Simulation summary

- ordered In₀.₅Ga₀.₅As in P3m1, Si dopant on an As site (Si_As) (next to 1 Ga and 3 In), substitution level 1/18: PBEsol energy of substitution 1.4 eV
- HfZrSiGe in Pmn21, (100) surface, 5.7 Å film: PBEsol E_vac − E_F 3.8 eV
- In2GaB3N3P3 in P31m, neutral Ga-on-In antisite, 36-atom cell: PBE average displacement of first-nearest-neighbor atoms away from the defect site -0.129 angstrom, maximum host-atom displacement Δr_max 0.130 angstrom
- NaLiH4N2 in Fdd2, (010) surface, 6.3 Å film: PBE valence band maximum below the vacuum level 3.8 eV
- BiSb3Te6 in Cm, sheet, 2 layers: PBE+D3(BJ) valence band maximum below the vacuum level 4.7 eV
- TaNb₂CN₂ in Immm, neutral Nb-site vacancy (V_Nb), 30-site supercell, all Δμ = 0 relative to the elemental phases: PBE (remark: doubtful: the cells may differ in a second way, such as a distortion that only some of them made, so their differences needn't come from the stated change) formation energy 0.9 eV
- InAlPSb in R3m, neutral In-site vacancy (V_In), 28-site supercell, all Δμ = 0 relative to the elemental phases: r2SCAN formation energy 4.1 eV
- Al2AsSb in P-4m2, neutral Al vacancy (next to 2 As and 2 Sb), 32-atom cell, from the pure elements: PBE formation energy 2.9 eV